Calculated properties

Calculations on a Σ17(410) copper grain boundary with LDA (SIESTA, unrelaxed, minimal basis) yield a GB resistance-area product (RA) of 0.07287 fΩ m².